First-principles data

- CdHgZn2Te4 (space group Amm2), neutral Cd vacancy, 32-atom cell, from the pure elements: DFT-PBEsol (remark: doubtful) defect formation energy 2.17 eV
- In₄Ag₅Au₃ (space group P3m1, no. 156), V_Ag[0] (next to 12 Ag), 48-atom cell, from the pure elements: SevenNet-0 (machine-learned potential) defect formation energy 0.79 eV
- SnSi₇C₂ (space group Cm, no. 8), Liᵢ[0], 30-atom cell, from the pure elements: r²SCAN+SOC defect formation energy 0.33 eV
- VTa₂TiSi₈ (space group C2, no. 5), v_Si[0] (next to 4 Si, 2 Ta and 2 V), 36-atom cell, from the pure elements: DFT-PBEsol defect formation energy 0.15 eV
- Ta₃ZrC₄ (space group Pmmm, no. 47), V_Ta[0] (site 1 of 2), 32-atom cell, from the pure elements: hybrid DFT (HSE06) (remark: doubtful: it includes the strain energy of another functional's geometry) defect formation energy 5.13 eV
- ZnCu₅O₈ (space group F4̄3m, no. 216), V_O[0] (next to 4 Cu), 28-atom cell, from the pure elements: DFT (LDA) (remark: doubtful: it includes the strain energy of another functional's geometry) defect formation energy 0.97 eV
- K₂RbI₃ (space group P3̄m1, no. 164), V_I[0] (next to 3 K and 3 Rb), 24-atom cell, from the pure elements: DFT-PBEsol defect formation energy 3.67 eV
- Ga₆P₃As₂Sb (space group Pmm2, no. 25), Sbᵢ[0], 24-atom cell, from the pure elements: SCAN+rVV10 (remark: doubtful: it includes the strain energy of another functional's geometry) defect formation energy 3.70 eV
- BiGa₅Sr₅ (space group P6̄m2, no. 187), V_Sr[0] (14-fold site), 33-atom cell, from the pure elements: PET-MAD-S 1.6 (machine-learned potential) defect formation energy 0.89 eV
- Al₆Pt₂TaTi₃ (space group Imm2, no. 44), V_Ti[0] (next to 10 Al and 2 Ti), 24-atom cell, from the pure elements: MACE-MPA-0 (machine-learned potential) defect formation energy 2.17 eV
- MgSc2Au4Al (space group R-3m), neutral Sc vacancy, 32-atom cell, from the pure elements: r²SCAN+SOC (remark: doubtful: it includes the strain energy of another functional's geometry) defect formation energy 2.78 eV
- Ga₂Na₂GeS₆ (space group Fdd2, no. 43), Naᵢ[0], 44-atom cell, from the pure elements: DFT-PBEsol defect formation energy -0.05 eV
- Ti₅P₃ (space group P6₃/mcm, no. 193), Hᵢ[0], 32-atom cell, P-rich: hybrid DFT (HSE06) (remark: doubtful: it includes the strain energy of another functional's geometry) defect formation energy -0.37 eV
- Zr2Ti2GeSi (space group P4mm), neutral Ar interstitial, 24-atom cell, from the pure elements: DFT-PBEsol defect formation energy 6.89 eV
- AlZnCa₆ (space group C2/m, no. 12), V_Zn[0], 32-atom cell, from the pure elements: BEEF-vdW (remark: doubtful: it includes the strain energy of another functional's geometry) defect formation energy 1.01 eV
- Nb₃Se₂, V_Nb[0] (10-fold site) in a sheet, 45-atom cell, Nb-rich: DFT (r2SCAN) (remark: doubtful) defect formation energy 2.07 eV